Simulation summary

| formula | system | theory | shortest Mg–Ir interatomic distance [Å] | q_Bader(Mg solute) [e] | solute-induced expansion normal to the boundary (relative to the clean boundary) [Å] |
|---|---|---|---|---|---|
| Mg at the Σ11 (113)[1-10] symmetric tilt grain boundary in fcc Ir | substituting for Ir, 2.72 solute atoms per nm² | r2SCAN | 2.74 | 1.65 | 0.02 |